Computed values

PBEsol run on U3Fe2Si7 [No. 10], niobium replacing uranium (next to 2 Fe and 12 Si), sublattice concentration 1/6 finished: energy of substitution = 0.81 eV
HSE06 run on Ca2Pt7GaSi3 [No. 119], bismuth replacing silicon (5-fold site), sublattice concentration 1/6 finished: energy of substitution = 2.65 eV
HSE06 run on perovskite LiNiH3, oxygen replacing hydrogen, sublattice concentration 1/24 (remark: doubtful: it includes the strain energy of another functional's geometry) finished: energy of substitution = -1.32 eV
PBEsol run on paramelaconite (Cu4O3), bromine replacing oxygen (site 1 of 2), sublattice concentration 1/12 (remark: doubtful: it relaxed to a cell whose proportions differ from the given one's by over 8%) finished: energy of substitution = 2.06 eV
HSE06 run on YBiO2I2, Br substituting for I (next to 1 Bi, 4 I, 4 O and 4 Y) in a sheet, 1 in 8 (remark: doubtful: it includes the strain energy of another functional's geometry) finished: energy of substitution = -0.56 eV
vdW-DF3-opt2 run on CoIn6 [No. 123], gallium replacing indium (site 1 of 3), sublattice concentration 1/24 (remark: doubtful: it includes the strain energy of another functional's geometry) finished: energy of substitution = 0.03 eV
HSE06 run on ordered Sc0.875Al0.125N [No. 47], oxygen replacing nitrogen (site 1 of 4), sublattice concentration 1/16 finished: energy of substitution = -2.81 eV
HSE06 run on Cd7Se3Te4 [R3m], S substituting for Te (site 1 of 4), 1 in 12 (remark: doubtful: it includes the strain energy of another functional's geometry) finished: energy of substitution = -0.33 eV
r2SCAN run on lautite (CuAsS) [Pnma], Br substituting for S, 1 in 8 finished: energy of substitution = 0.81 eV
PBEsol run on CaAg2Se2 [P-3m1], Zn substituting for Ag, 1 in 12 finished: energy of substitution = 0.57 eV
HSE06 run on Sn6SiO8 [No. 119], tungsten replacing tin, sublattice concentration 1/12 (remark: doubtful: it includes the strain energy of another functional's geometry) finished: energy of substitution = 3.91 eV
r2SCAN+SOC run on Zr6NO [No. 148], selenium replacing nitrogen, sublattice concentration 1/4 finished: energy of substitution = 2.47 eV
PBEsol run on WTi2SiC4 [No. 6], boron replacing carbon (next to 1 Si, 2 Ti and 1 W), sublattice concentration 1/16 finished: energy of substitution = 1.09 eV
MACE-MPA-0 (machine-learned potential) run on Pt3In7 [No. 229], bismuth replacing indium (4-fold site), sublattice concentration 1/28 finished: energy of substitution = 0.60 eV
PBEsol run on BaPdSiGe2 [No. 107], arsenic replacing germanium, sublattice concentration 1/10 (remark: doubtful) finished: energy of substitution = -0.18 eV
PBEsol run on Hg3Zn4Te7 [Cm], Ag substituting for Zn (site 1 of 4), 1 in 12 finished: energy of substitution = 0.91 eV
HSE06 run on Ti2Pd3In [No. 164], gold replacing palladium (next to 1 In, 6 Pd and 7 Ti), sublattice concentration 1/18 finished: energy of substitution = 0.61 eV
r2SCAN+D4 run on Zn8SeTe7 [Pmm2], Al substituting for Zn (site 5 of 6), 1 in 16 finished: energy of substitution = 1.41 eV
HSE06 run on Mg2Y3Au2AgIn [No. 8], copper replacing gold, sublattice concentration 1/6 finished: energy of substitution = 1.44 eV
r2SCAN+rVV10 run on Ba3SiO5 [No. 140], zinc replacing silicon, sublattice concentration 1/4 finished: energy of substitution = 8.88 eV
vdW-DF2 run on GdVO4 [No. 141], zirconium replacing gadolinium, sublattice concentration 1/6 (remark: doubtful: it includes the strain energy of another functional's geometry) finished: energy of substitution = 1.60 eV
r2SCAN+D3(BJ)-ATM run on KInBr3 [P-3], Rb substituting for K (9-fold site), 1 in 8 (remark: doubtful: it includes the strain energy of another functional's geometry) finished: energy of substitution = -0.11 eV
HSE06 run on CaLaAgSi3 [No. 69], germanium replacing silicon (site 1 of 2), sublattice concentration 1/12 finished: energy of substitution = -0.02 eV
r2SCAN run on chalcopyrite AgGaS2 [No. 122], yttrium replacing silver, sublattice concentration 1/16 (remark: doubtful) finished: energy of substitution = -0.53 eV
HSE06 run on Na3AlAs2 [No. 72], tin replacing arsenic, sublattice concentration 1/16 (remark: doubtful: it includes the strain energy of another functional's geometry) finished: energy of substitution = 2.22 eV
r2SCAN+rVV10 run on Ti2NiB2 [No. 127], palladium replacing nickel, sublattice concentration 1/8 finished: energy of substitution = 0.22 eV
LDA run on Ca2IrPt3Al4 [C222], Sn substituting for Al (site 1 of 3), 1 in 12 (remark: doubtful: it includes the strain energy of another functional's geometry) finished: energy of substitution = 0.79 eV
SG4 run on kotulskite (PdTe), phosphorus replacing palladium, sublattice concentration 1/16 (remark: doubtful: it includes the strain energy of another functional's geometry) finished: energy of substitution = 1.66 eV
HSE06 run on Mg6ZnGa [No. 38], indium replacing gallium, sublattice concentration 1/8 finished: energy of substitution = -0.07 eV
MACE-MPA-0 (machine-learned potential) run on Mo4Co4GeSi3 [No. 5], arsenic replacing silicon (site 1 of 2), sublattice concentration 1/9 finished: energy of substitution = 1.73 eV
PBEsol run on NbWCr2 [P4/mmm], Mo substituting for W, 1 in 8 finished: energy of substitution = 0.07 eV
r2SCAN run on InSiTe3 [No. 162], bismuth replacing indium, sublattice concentration 1/6 (remark: doubtful: it includes the strain energy of another functional's geometry) finished: energy of substitution = 0.46 eV